DFT results

RPBE//rev-vdW-DF2 predicts that cyclo[C(C(C)(CH3))CHCHC(CH2)CHCH]* + O* → cyclo[C(C(C)(CH2))CHCHC(CH2)CHCH]* + OH* on Ru(0001) (remark: the barrier may be too low, as DFT didn't follow the whole path) has an activation barrier from the separately adsorbed reactants of 1.59 eV.
RPBE//rev-vdW-DF2 gives the (CH3)2NNH2* + O* → CH3N(CH2)NH2* + OH* step on the (110) surface of Mo an activation barrier from the separately adsorbed reactants of 1.47 eV.
rev-vdW-DF2 gives the reaction Ir(cod)* + O* → Ir(cyclo[CCH2CH2CHCHCH2CH2CH])* + OH* on Ir(111) (cod: 1,5-cyclooctadiene) (remark: this method missed its lab check) an activation barrier from the separately adsorbed reactants of 1.38 eV.
r2SCAN+rVV10//rev-vdW-DF2 predicts that the reaction CH2C(N)CH2O* + O* → CH2C(N)CHO* + OH* on Cu(111) (remark: the same calculation in rev-vdW-DF2 missed its lab check) has an activation barrier from the separately adsorbed reactants of 1.23 eV.
r2SCAN+rVV10//rev-vdW-DF2 gives the Langmuir–Hinshelwood step SiCH3* + H* → CH4* + Si* on Si-terminated tetragonal MoSi2(112) (remark: the same calculation in rev-vdW-DF2 missed its lab check; the surface itself rearranges) an activation barrier from the separately adsorbed reactants of 2.44 eV.
rev-vdW-DF2 gives protonation of adsorbed acac by CH3CH2OH* to form Hacac* and CH3CH2O* on Co(0001) (Hacac: acetylacetone (enol), acac: acetylacetonate) (remark: this method missed its lab check) an activation barrier from the separately adsorbed reactants of 0.20 eV.
optB88-vdW//rev-vdW-DF2 gives the ε-TaN(10-11) surface reaction TaCl5(ad) + H(ad) → TaCl4(ad) + HCl(ad) (N termination) (remark: the same calculation in rev-vdW-DF2 missed its lab check; a much lower path may exist; probably too high; only an estimate, as no saddle converged; a reactant or product has no intact minimum) an activation barrier from the separately adsorbed reactants of 2.32 eV.
r2SCAN+rVV10//rev-vdW-DF2 gives the reaction Rh(acac)(cod)* + O* → Rh(cod)* + CH3C(O)2CHC(CH3)O* on Rh(111) (acac: acetylacetonate, cod: 1,5-cyclooctadiene) (remark: the same calculation in rev-vdW-DF2 missed its lab check; the saddle is only one stage's, and another may be higher; DFT didn't follow the whole path; the slab's lower magnetic state isn't used) an activation barrier from the separately adsorbed reactants of 1.39 eV.